Computed values

crystal, functional, shortest Pb-O distance (centre to ligand) [Å], longest Pb-O distance (centre to ligand) [Å], intrinsic atomic orbital charge on the central Pb [e], Bader charge on the central Pb [e], distance between the two central atoms [Å]
gaseous [Pb(OH)2]2, PBE0-D3(BJ), 2.079, 2.313, 0.99, 1.29, 3.570
gaseous [Pb(OtBu)2]2, PBE0-D3(BJ), 2.130, 2.312, 0.95, 1.34, 3.428